Crystal	Symmetry	System	Method	Remark	Result
FSG dielectric (SiOF) with [F] = 7 at.% (Si$_{36}$F$_8$O$_{68}$)	-	reaction Si-F + HCl → Si-Cl + HF of one molecule with one Si-F bond, for one reaction site picked to give a low-energy product, where F bonded to 1 Si is displaced from Si bonded to 1 F and 3 O, breaking a 1.58 Å bond	transition-state theory on r2SCAN+rVV10	not checked against measurements; the glass is a bond-switching model; no tunnelling or back reaction	log₁₀(k$_0$/s⁻¹) at 25 °C, with the zero-point term absorbed into the prefactor k$_0$ 12.1; log10 of the first-order rate constant in s⁻¹ at 400 °C for a molecule adjacent to the bond -2.4; log10 per-bond rate (s⁻¹, equilibrated with 1 bar of gas, 400 °C) -5.5; log₁₀(k$_0$/s⁻¹) at 400 °C, with the zero-point term absorbed into the prefactor k$_0$ 11.6; log10 of the first-order rate constant in s⁻¹ at 900 °C for a molecule adjacent to the bond 3.4; log10 per-bond rate (s⁻¹, equilibrated with 1 bar of gas, 900 °C) -0.7
Y2MgGe2	P4/mbm	-	r2SCAN	-	unit-cell edge length a 7.257 Å; c-axis lattice parameter 4.248 Å